Computed values

Task: estimate the harmonic transition-state theory on optB88-vdW//rev-vdW-DF2 result for the reaction MoO2(CH3)Cl* → MoO2Cl* + CH3* on Mo(110) (remark: the same calculation in rev-vdW-DF2 missed its lab check on barriers; the barrier may be too low, as DFT didn't follow the whole path).
Answer: log10(k<sub>f</sub>/s⁻¹) at 200 °C 9.6, log10(k<sub>f</sub>/s⁻¹) at 300 °C 10.2, log10(k<sub>f</sub>/s⁻¹) at 400 °C 10.6 and log10 of the backward rate constant in site⁻¹ s⁻¹ at 300 °C and unit coverages 6.2

Task: estimate the r2SCAN ΔSCF on r2SCAN+rVV10 geometries result for an O atom (in C4H8O; bonded to C, and to Si of the surface) of reacted butanal (turned into C5H11O (with CH3 from the slab, on Si)) on amorphous SiO<sub>2</sub> with 4.1 Si-CH<sub>3</sub> groups/nm² (coverage 0.69 per nm²) (remark: its lab check passed, but had no case like this; one small patch, and a learned potential made the glass; other products may be lower).
Answer: O 1s binding energy (referenced to the vacuum level of the adsorbate-free surface, calibrated to one measured line) 536.73 eV, O 1s chemical shift referenced to the substrate's own O 1s line -0.61 eV, O 1s XPS shift due to initial-state effects, measured from the substrate's own peak -0.47 eV and final-state contribution to the O 1s core-level shift relative to the substrate peak -0.14 eV

Task: estimate the harmonic transition-state theory on optB88-vdW//rev-vdW-DF2 result for the reaction Ru(Cp)* → Ru* + (Cp)* on Ru(0001) (remark: the same calculation in rev-vdW-DF2 missed its lab check on barriers; DFT didn't follow the whole path).
Answer: log10(k<sub>f</sub>/s⁻¹) at 200 °C 2.0, log10(k<sub>f</sub>/s⁻¹) at 300 °C 3.6, log10(k<sub>f</sub>/s⁻¹) at 400 °C 4.8 and log10 of the backward rate constant in site⁻¹ s⁻¹ at 300 °C and unit coverages 4.5

Q: What does r2SCAN give for a Zn atom (bonded to 3 O; to 4 O without the defect; 2.59 Å from the defect) at an O vacancy holding two H (charge +2; as one H on metal and a hydroxyl; the missing O was bonded to 1 In, 1 Ga and 1 Zn; nearest metals Ga at 1.8 Å, In at 2.1 Å, Zn at 2.6 Å, Ga at 3.1 Å and Zn at 3.8 Å) in amorphous InGaZnO<sub>4</sub> with a low mass density of 4.75 g cm⁻³ (remark: such values missed their lab check; a learned potential made the glass)?
A: The C_Q(⁶⁷Zn) is 54.5 MHz and the quadrupole asymmetry parameter η is 0.24.